Computed values

HSE06 on r2SCAN geometries predicts that a Zn atom (neighbours O at 1.95, 1.96 and 2.00 Å; H at 1.58 Å; nearest metal Zn at 2.81 Å; 1.58 Å from the defect) at an O vacancy with one H 4.2 Å away (charge -1; as H on metal; the missing O was bonded to 4 Zn; the metals nearest to the vacant site are Zn at 1.5 Å, Zn at 1.7 Å, In at 2.1 Å, Zn at 2.7 Å and Zn at 3.3 Å) in amorphous In-Ga-Zn oxide (In:Ga:Zn = 1:1:4) (remark: such values missed their lab check; a learned potential made the glass; it may ionize in a larger cell; metals trap two of the electrons, and in HSE06 such forms are almost never as stable as charge +1; the sign means little, as η is near 1) has a ⁶⁷Zn C_Q of -14.9 MHz and an asymmetry η_Q of the quadrupole coupling tensor of 0.97.
PBE0-D3(BJ)//ωB97X-D3(BJ) predicts that the gas-phase protolysis Ru(MeCp)2 + HCOOH → Ru(HCOO)(MeCp) + MeCpH (MeCpH: 1-methylcyclopentadiene) (remark: the same calculation in ωB97M-V missed its lab check on activation energies; the saddle lies below the separated products) has an enthalpy of activation at 298 K (singlet pathway, from separated reactants) of 170.8 kJ/mol.